Computed values

[HSE06+D3(BJ)//r2SCAN+rVV10] a 6-atom W cluster on bare wurtzite ZnO(10-10), unreacted with the surface (remark: the same calculation in r2SCAN+rVV10 missed its lab check; a larger cell may hold a lower, longer shape; rests on an intact structure that is metastable against reacting with the surface; the program warned about an electronic state; the flat form isn't level): energy of the heaped or upright form less the flat-lying form = -0.41 eV
[r2SCAN+rVV10//rev-vdW-DF2] CH3N(CH3)CH2CHCH2(a) → N(CH3)2(a) + CH2CHCH2(a), θ-CuAl2(001), Al termination (remark: the same calculation in rev-vdW-DF2 missed its lab check): activation energy from the adsorbed reactant = 1.02 eV, saddle-point energy with respect to the gaseous reactant = -1.03 eV
[r2SCAN on r2SCAN+rVV10 geometries] free-standing (111) slab of monoclinic (P21/c) ZrO2 with 5 cation layers, H2O uptake: 5 per 49 Å² per face (remark: not checked against measurements; some molecules are loosely bound and turn easily; sensitive to the arrangement of H): absolute vacuum-level difference between the two surfaces = 0.01 eV
[RPBE//rev-vdW-DF2] bond-breaking step CHCHC* → CCHC* + H* on iodine-precovered rhodium (111), 4.0 I nm⁻², slab area 1.01 × 10⁻¹⁴ cm² per cell: activation energy from the adsorbed reactant = 0.88 eV, reverse activation energy relative to the separately adsorbed products = 0.50 eV, change in transition-state energy from the clean surface, with both energies relative to the gas = 0.83 eV
[CCSD(T)//ωB97X-D3(BJ)] the gas-phase dissociative electron attachment e⁻ + OsF → Os⁻ + F (remark: not checked against measurements; includes a large, rough spin-orbit shift): 0 K thermochemical threshold energy = 3.33 eV
[HSE06 on r2SCAN geometries (VASP)] carborundum (P63mc, #186), substitutional Ge on the Si site at the (4,1) stacking fault on the (0001) plane, 4H polytype, Zhdanov notation read toward the Si face, charge state 0, relative to the same defect at the bulk h site (remark: not checked against measurements): E_seg (cubic stacking, 0.3 Å from the fault midplane toward the cation face) = 0.019 eV, site energy at 2.2 Å from the fault center toward the anion face (cubic stacking) = 0.018 eV, site energy at 2.8 Å from the fault center toward the cation face (hexagonal stacking) = 0.001 eV
[ωB97M-V//ωB97X-D3(BJ)] gas-phase dissociation La(SMe)3⁺ → La(SMe)2⁺ + SMe (remark: not checked against measurements): ΔE_diss(0 K) = 1.34 eV
[ωB97M-V//ωB97X-D3(BJ)] the gas-phase dissociative electron attachment e⁻ + SiEt3Cl → SiEt3 + Cl⁻ (remark: not checked against measurements): 0 K thermochemical threshold energy = 1.60 eV
[RPBE] ruthenium silicide (Ru2Si) (Pnma, #62), carbon displaced off-center from the silicon lattice site (remark: not checked against measurements): relative formation energy of C (most stable site = 0) under extreme Ru-rich conditions, at which a native defect forms at no energy cost = 0.16 eV, relative formation energy of C (most stable site = 0) under extreme Si-rich conditions, at which a native defect forms at no energy cost = 1.46 eV, relative formation energy of C (most stable site = 0) at chemical potentials midway between the two limits = 0.81 eV
[transition-state theory on r2SCAN+rVV10] clean AlAs(110), reaction SiH4(g) → SiH3* + H* (dissociative adsorption; SiH3 goes to the As atom and H to the Al atom) at two bonded surface atoms (bare Al and bare As), 1.36 nm² cell (remark: this method missed its lab check on barriers): log10 of the gas-surface reaction rate per available site (s⁻¹) at a reactant partial pressure of 1 Torr and 400 °C = -0.5, log10 of the gas-surface reaction rate per available site (s⁻¹) at a reactant partial pressure of 1 Torr and 550 °C = 0.0, log10 of the gas-surface reaction rate per available site (s⁻¹) at a reactant partial pressure of 1 Torr and 700 °C = 0.4, log10 of the rate constant (s⁻¹) for reaction from the adsorbed state at 400 °C = 5.8, log10 of the rate constant (s⁻¹) for reaction from the adsorbed state at 550 °C = 6.8, log10 of the rate constant (s⁻¹) for reaction from the adsorbed state at 700 °C = 7.5
[HSE06 hybrid DFT] an O vacancy near the interface of amorphous Al2O3 on bixbyite In2O3(001), 2.4 Å into the bixbyite In2O3 from interface 1, total charge +1, reaction: H in the O vacancy → the vacancy + H on a nearby anion (remark: one path at one site in one model; the products have a lower arrangement; not checked against measurements): backward barrier = 0.81 eV, reaction energy = 0.91 eV
[r2SCAN + a Boltzmann size-effect model] titanium boride (Ti3B4) (Immm, #71), monocrystalline with (011) top facet, current flow in the plane of that facet and normal to [100], zero surface specularity (remark: not checked against measurements; its bulk resistivity comes from a calculation that missed its lab check): ρ(295 K) of a square wire, w = h = 5 nm = 68.2 μΩ cm, ρ(295 K) of a square wire, w = h = 10 nm = 43.7 μΩ cm, ρ(295 K) of a square wire, w = h = 20 nm = 31.0 μΩ cm
[r2SCAN+rVV10] adsorbate-free Pd(111), etch step CH3Cl(g) → CH3 (on 1 Pd) + Cl (on 3 Pd) (CH3Cl breaking its C-Cl bond), periodic surface cell, 1.05 nm² in area (remark: r2SCAN+rVV10's magnetism here may be an artefact): chlorine-carbon distance in the transition-state geometry, for the bond that breaks = 2.50 Å, lower bound for the TS imaginary mode (magnitude) = 226 cm^-1
[HSE06 hybrid DFT] HfSiO4 (I41/amd), Cu on Hf's site, in its lowest form at each charge (remark: the supercell may bias an open shell's anisotropy; not checked against measurements): algebraically smallest eigenvalue of Pij, the elastic dipole tensor, in the -2 charge state with EF at the valence-band edge (positive if the crystal expands) = -1.8 eV, elastic dipole tensor, middle principal component, q = -2, EF at VBM, positive if the defect expands the lattice = -0.1 eV, largest elastic dipole eigenvalue at charge -2, Fermi energy at the valence-band maximum (positive if the lattice expands) = 10.4 eV
[rev-vdW-DF2] (102) tungsten silicide surface (I4/mmm, #139), outer planes as cut: Si/W/Si/Si at depths of 0.0/0.4/0.8/1.2 Å, axes: 3.2 × 3.2 × 7.9 Å (remark: not checked against measurements): WF = 4.86 eV [measured: WSi2 (I4/mmm): work function = 4.62 eV]
[HSE06 on r2SCAN+rVV10 geometries] O-doped zinc-blende GaN with 12.5% anion substitution and compensating cation vacancies on 4.17% of cation sites, no external stress, supercell composition Ga46N42O6 (remark: this method missed its lab check): calculated band-gap energy (counting any defect levels) = 2.46 eV
[transition-state theory on ωB97M-V//r2SCAN+rVV10] amorphous TiO2 with 4.1 OH/nm², reaction O-H* + HfCpCl3 → O-Hf(C5H5)Cl2* + HCl (HfCpCl3 = trichloro(cyclopentadienyl)hafnium), lateral cell area 1.46 nm², under 10 Pa of gas (remark: not checked against measurements; one patch of a glass that a learned potential made; with estimated vibrations): Arrhenius activation energy for desorption of the gaseous product at 250 °C = 0.53 eV, decadic logarithm of the rate constant for release of the gaseous product from the surface in s⁻¹ at 250 °C = 10.9
[r2SCAN+rVV10] HF adsorbed on clean Si(100)-p(2×2) with tilted dimers, 0.8 molecules nm⁻², periodic surface cell, 1.18 nm² in area (remark: from a provisional projection): mean ICOHP per F-Si bond, added F with 1 Si neighbors = -7.99 eV, mean ICOBI per F–Si bond, added F with 1 Si neighbors = 0.65
[a collision-limit estimate on ωB97M-V//PBE0-D3(BJ)] gas-phase reaction Nb(SiMe3)F4 → NbF4 + SiMe3 (remark: not checked against measurements): log₁₀ of the upper-bound high-pressure-limit rate coefficient in s⁻¹ at 200 °C = -2.9, log₁₀ of the upper-bound high-pressure-limit rate coefficient in s⁻¹ at 300 °C = 0.9, log₁₀ of the upper-bound high-pressure-limit rate coefficient in s⁻¹ at 400 °C = 3.6
[r2SCAN + Boltzmann transport with a constant mean free path] zirconium nickel oxide (Zr3NiO) (Cmcm, #63), r²SCAN meta-GGA geometry, axes labelled b, c, a from longest to shortest (remark: this method missed its lab check): 1/(e·abs(mean RH)) at 295 K = 3.81 ×10²² cm⁻³, Hall mobility per nanometre of carrier mean free path (T = 295 K) = 1.04 cm² V⁻¹ s⁻¹
[r2SCAN meta-GGA] an O vacancy holding two H in amorphous Ga-Zn oxide (Ga:Zn = 5:1), mean over sites (remark: a learned potential made the glass; not checked against measurements): lowest barrier for a single H hop between metal atoms, charge state 0 = 0.90 eV, smallest single-jump barrier from two H on metal atoms to one on a metal and one in an OH group in the 0 charge state = 1.43 eV, lowest activation energy Ea for forming H2 from two metal–hydrogen bonds in one step (charge 0) = 1.41 eV
[transition-state theory on RPBE//r2SCAN+rVV10] α-cristobalite SiO2(101) terminated by 4.9 non-geminal single silanol groups per nm², reaction O-H* + O-HfCl3* → (O)2HfCl2* + HCl (later ligand exchange; following O-H* + HfCl4 → O-HfCl3* + HCl; the grafted Hf is bonded to one O and one OH of the surface), slab model with a 1.63 nm² lateral cell (remark: r2SCAN+rVV10 missed its lab check on barriers): decadic logarithm of the kinetic constant for passing over the barrier, k in s⁻¹, at 100 °C = 6.4, decadic logarithm of the kinetic constant for passing over the barrier, k in s⁻¹, at 200 °C = 7.8, decadic logarithm of the kinetic constant for passing over the barrier, k in s⁻¹, at 300 °C = 8.8, decadic logarithm of the kinetic constant for passing over the barrier, k in s⁻¹, at 400 °C = 9.4
[r2SCAN on r2SCAN+rVV10 geometries] a-SiC:H with 42 at.% H (modeled as Si40C44H60), one HF molecule (remark: not checked against measurements; the glass is a bond-switching model): E_sol (most stable site, vs. free gas, < 0 if bound, median of 5 cells) = -0.31 eV
[PBEsol ΔSCF on r2SCAN+rVV10 geometries] clean amorphous InGaZnO4 surface, C atom (bonded to 2 H and C, and to Ga of the surface) of intact adsorbed (3-dimethylaminopropyl)dimethylindium, surface coverage 0.86 nm⁻² (remark: not checked against measurements; one small patch, and a learned potential made the glass; partly dissociated, with a bond stretched by over 18%; at best metastable, as a reacted form is lower): core-level C 1s binding-energy shift (relative to C bonded to 2 H, C and In in gaseous InMe2(dmp)) = 0.40 eV
[r2SCAN meta-GGA] (11-25) twin boundary of WC (WC structure): shortest C-C distance = 1.47 Å, minimum C-W distance = 1.98 Å, shortest W-W distance = 2.57 Å
[ωB97M-V/SMD//B3LYP-D4 with 12 explicit outer waters] the aqueous half-reaction [Ge(OH)3(H2O)2]⁺ + 2 H⁺ + 2 e⁻ ⇌ [Ge(OH)(H2O)2]⁺ + 2 H2O (remark: the method's mean absolute error on like measurements is 0.19 V): standard half-cell reduction potential versus SHE = -0.22 V
[HSE06 on r2SCAN geometries] amorphous In-Zn-O with In:Zn = 1:1, Zn atom (bonded to 4 O; 2.62 Å from the defect) (the higher in coupling of 2 such) at interstitial H (charge +1; as a hydroxyl; nearest metals Zn at 2.5 Å, Zn at 2.6 Å, Zn at 2.6 Å, Zn at 2.7 Å and Zn at 2.7 Å) (remark: such values missed their lab check; a learned potential made the glass; the structure isn't a minimum in HSE06; includes a lasting rearrangement of the glass): ⁶⁷Zn quadrupolar coupling constant C_Q = 23.5 MHz
[r2SCAN+rVV10] clean (0001) surface of cobalt, N atom (in C6H18N3Si; bonded to 2 C and Si) of reacted SiH(NMe2)3 (split into C6H18N3Si (on Co) and H (on Co)), surface coverage 1.19 nm⁻² (remark: other products may be lower): distance from N to its nearest bonded C neighbour = 1.44 Å, maximum N–C bond length = 1.45 Å, N–Si bond length = 1.74 Å, z coordinate relative to the highest non-hydrogen atom of the slab without adsorbate = 3.5 Å
[ωB97X-D3(BJ)] gaseous AlMe(tBu)⁺, singlet, cation of: (tert-butyl)(methyl)aluminium: ZPE correction = 4.277 eV
[r2SCAN meta-GGA] sapphire (aluminum(III) oxide), point defect Ni_{i}, charge 0, atom: O with 4 Al at 1.82 to 2.08 Å and 1 Ni at 1.83 Å, 1.8 Å from the defect: ground-state partial charge on oxygen from Bader analysis = -1.60 e, Bader charge difference Δq of O (defective minus pristine crystal) = 0.08 e
[r2SCAN-D4//ωB97X-D3(BJ)] the gas-phase dissociation Hdmae → CH2NMe2 + CH2OH, parent molecule: 2-dimethylaminoethanol (remark: not checked against measurements): BDE(0 K) = 3.02 eV
[HSE06 on r2SCAN geometries] amorphous Ga-Zn-O with Ga:Zn = 1:1, O atom (bonded to 1 Ga and 3 Zn at 1.83 to 2.40 Å), undefected host, quenched structure no. 1 (remark: such values missed their lab check; a learned potential made the glass): nuclear quadrupole coupling constant C_Q of ¹⁷O = 3.88 MHz